compound  space group  system  method  remark  result  measured
Zr6IrTe2  P31m  neutral Te vacancy, 27-atom cell  HSE12s  -  near-Fermi-level density of states (DOS, window half-width ≈ 0.4 eV) 0.676 states/eV per atom  -
Cd6SSeTe4  Cm  neutral Te vacancy (site 2 of 4), 24-atom cell, from the pure elements  SCAN+rVV10  doubtful: it includes the strain energy of another functional's geometry  ΔE_f 2.59 eV  -
B1 Se2 Ta2  R-3m, No. 166  free-standing 2D crystal, layer number N = 1  DFT (r2SCAN)  doubtful: it includes the strain energy of another functional's geometry  heat of formation -0.89 eV per atom  -
Sc1 Zr7  Immm, No. 71  (010) surface plane, film 9.8 angstroms in thickness  r²SCAN+SOC  doubtful: it includes the strain energy of another functional's geometry  γ_surf 1.88 J m⁻²  -
As6 Ga5 In3 P2  P1, No. 1  -  DFT (r2SCAN)  -  lattice parameter a 4.080 Å; b-axis lattice constant 9.146 Å; c-axis length 10.83 Å  -
I4 Na2 Sn1  Cmmm, No. 65  -  hybrid DFT (HSE06)  -  calculated band-gap energy 3.03 eV  -
Pt12 Sn3 Ti1  P4/mmm, No. 123  -  BEEF-vdW  -  near-Fermi-level density of states (DOS, window half-width ≈ 0.4 eV) 0.371 states/eV per atom  -
Co6 Sn6 Ti1  P6/mmm, No. 191  -  SevenNet-0 (machine-learned potential)  -  lowest optical phonon frequency at Γ (imaginary shown as negative) -60.55 cm-1  -
At1 Co1 O6 Sr1  P312, No. 149  -  hybrid DFT (HSE06)  -  calculated direct band gap 3.032 eV  -
Cr15 Sb1  Cm, No. 8  middle dopant pair  MS0  doubtful: it includes the strain energy of another functional's geometry  pair interaction energy (negative = attractive) -0.162 eV  -
Mo2S3Te  C2/m  sheet, 1 layer  r²SCAN+D3(BJ)  -  hole effective mass (harmonic mean over directions) 3.486 m0  -
beta-bismuth monoiodide  -  neutral vacancy on the iodine sublattice (site 2 of 2), 24-atom supercell, Bi-rich conditions  r²SCAN+D3(BJ)  -  ΔE_f 1.25 eV  -
CaCo2BP  I4mm  Fe substituting for Co, 1 in 10  optB88-vdW  -  near-Fermi-level density of states (DOS, window half-width ≈ 0.4 eV) 0.458 states/eV per atom  -
Au3Cu2  C2/m  (001) surface, 13.4 Å film  hybrid DFT (HSE06)  doubtful: it includes the strain energy of another functional's geometry  γ_surf 1.10 J m⁻²  Cu0.4Au0.6 (alloy): mean surface energy = 0.91 J/m² (1123 K)
N1 Nb1 Ta1 Zr1  P4/nmm, No. 129  -  DFT (PBEsol)  -  near-Fermi-level density of states (DOS, window half-width ≈ 0.4 eV) 0.664 states/eV per atom; alloy formation enthalpy from the P4/nmm parent compounds ZrNb2N and ZrTa2N -2.578 meV per atom  -
Nb1 O10 Ta2 V1  Amm2, No. 38  neutral vacancy on the oxygen sublattice (site 1 of 6), supercell size: 28 atoms  DFT (r2SCAN)  -  M_tot per cell 2 Bohr magnetons; largest atomic spin magnetic moment 0.739 Bohr magnetons  -